Simulation summary

r²SCAN predicts that M'-holmium tantalate(010) (remark: 4f levels left out) has an IP of 7.9 eV.
In the lab, PbS (Fm-3m) shows an ionisation energy of 5 eV (photoemission threshold). r²SCAN gives the (100) facet of galena (lead sulfide) (Fm-3m) an IP of 4.4 eV.
r2SCAN+rVV10 predicts that LiSiF$_5$(01-2) (P-1) has an IP of 9.2 eV.
r²SCAN predicts that BaB$_4$Se$_7$(010) (Pmn2$_1$) has an IP of 4.8 eV.
r²SCAN gives ThHf$_2$N$_4$(001) (Pnma) an IP of 4.3 eV.
r2SCAN+rVV10 gives AgInSiSe$_4$(100) (I-4) an IP of 6.1 eV.
r2SCAN+rVV10 predicts that RuTeSe(100) (P2$_1$3) has an IP of 5.1 eV.
r2SCAN+rVV10 predicts that the (010) surface of Bi7RhBr8 (P21/c) has an IP of 5.3 eV.
r2SCAN+rVV10 gives SrGa$_2$O(BO$_3$)$_2$(01-18) (R-3c) an IP of 6.6 eV.
r²SCAN gives the (1-10) surface of WSb2O6 (P-1) an IP of 6.6 eV.
r2SCAN+rVV10 predicts that the (100) surface of Ra3Sb4 (Fdd2) has an IP of 3.2 eV.
r²SCAN gives magnesium germanium phosphide(110) (I-42d) an IP of 5.7 eV.
r²SCAN predicts that Ca$_2$Co$_3$O$_8$(110) (C2/m) has an IP of 5.0 eV.
r²SCAN gives zinc pyrovanadate(211) (Fd-3m) an IP of 7.7 eV.
r2SCAN+rVV10 gives Ba$_2$SiTe$_4$(10-1) (P2$_1$/m) an IP of 4.2 eV.
r²SCAN gives SrCaO$_2$(100) (I4$_1$/amd) an IP of 3.9 eV.
r²SCAN predicts that K$_2$CdO$_2$(100) (Pbcn) has an IP of 3.0 eV.
r²SCAN gives X2-LSO(10-1) an IP of 7.1 eV.
r2SCAN+rVV10 gives LiTlHPO$_3$(100) (C2) an IP of 5.8 eV.
r²SCAN gives SrGe(BO$_3$)$_2$(10-14) (R-3) an IP of 6.6 eV.
r2SCAN+rVV10 predicts that CdAlAsSe(11-20) (R3m) has an IP of 4.8 eV.
r2SCAN+rVV10 predicts that Ag$_3$BiSe$_3$(0001) (P-31m) has an IP of 5.5 eV.
r2SCAN+rVV10 gives KTl$_2$BSe$_3$(10-1) (P2$_1$/m) an IP of 4.4 eV.
r²SCAN gives CaBi$_2$O$_4$(10-1) (C2/c) an IP of 5.2 eV.